Calculated properties

* Cs6OI4 [R-3c]: SCAN theoretical minimum vertical band gap 2.177 eV
* orthorhombic Se1 Te2 Zn3 [Cmc21], +4.5% (001) biaxial strain: GLLB-SC theoretical minimum vertical band gap 1.370 eV
* SnSb2Te4, sheet: r2SCAN theoretical minimum vertical band gap 0.871 eV
* trigonal ordered CuAl0.5Ga0.5S2 [P-3m1]: PBE theoretical minimum vertical band gap 1.057 eV
* cubic potassium hexabromoselenate [Fm-3m], +0.5% (001) biaxial strain: PBE0@PBE theoretical minimum vertical band gap 3.692 eV
* trigonal As1 H18 Na3 P2 [P-3m1], +1.5% (10-10) biaxial strain: r2SCAN+D3(BJ) theoretical minimum vertical band gap 0.871 eV
* SnZrTi2O8 [Pmm2], at 9 GPa: PBEsol theoretical minimum vertical band gap 2.369 eV
* orthorhombic ordered Cd0.5Zn0.5SnO2 [Imm2]: r2SCAN+rVV10 theoretical minimum vertical band gap 1.119 eV